KBiO3 [Pn-3] was studied in BEEF-vdW, where its enthalpy of formation equals -1.2 eV/atom.

Within r2SCAN+rVV10, the GaAlSe3 (010) surface [Cc, #9] is found to have an E_vac − E_VBM of 5.8 eV.